First-principles data

[r²SCAN] NbWNi6 in Pmm2, no. 25: calculated density = 11.07 g cm⁻³, formation energy with respect to competing phases = -5 meV per atom, energy of cohesion = 5.47 eV per atom, D(E_F) = 0.58 per eV per atom
[r2SCAN+rVV10 with HSE06 band edges] YAlO3(100) covered by Cu3Au(111): E_c − E_F at the interface = 3.63 eV
[r²SCAN] Sc3GaN in Pm-3m: calculated density = 4.35 g cm⁻³, formation energy with respect to competing phases = -83 meV per atom, energy of cohesion = 5.23 eV per atom, D(E_F) = 0.44 per eV per atom
[r2SCAN+rVV10] Ca(100) (Fm-3m) on top of BaWO4(001) (I4_1/a) (remark: this method failed a lab check: work of separation): work of separation (WoS) = 1.24 J/m^2